Simulation summary

HSE06 hybrid DFT predicts that Ga₅AlB₂N₈ (P3m1) (at 12 GPa) has a volumetric change of -4.775 %.